Simulation summary

At the TASK level, interstitial C near the interface of SiO2 with the polar 4H-SiC faces, (0001) and (000-1) (2.1 Å into the amorphous SiO2 from interface 1, the Si face, (0001), of 4H-SiC against SiO2, bonded to 1 O at charge +2, bonded to 1 H + 1 O + 1 Si at charge -1) (remark: one site in one model; one charge is only metastable; the defect moves or rebonds away from this site; the same calculation in HSE06 missed its lab check) shows a (+1/0) charge transition level above the VBM of 4H-SiC of -0.06 eV and a (0/-1) charge transition level above the VBM of 4H-SiC of 3.34 eV.
According to TASK, a near-interface carbon interstitial in Al2O3/4H-SiC(0001) (interface 2, 4H-SiC(000-1) (C face) against a-Al2O3, site 0.5 Å into the Al2O3, nearest neighbours 1 C + 3 Si for charge +2 and 2 Al + 1 C + 1 Si for charge -4) (remark: one site in one model; includes a wider rearrangement of the stack; involves a charge that breaks a bond of the interface's own; the defect moves or rebonds away from this site; not converged with the cell's size; the same calculation in HSE06 missed its lab check) has a (-3/-4) charge transition level above the VBM of 4H-SiC of 2.53 eV.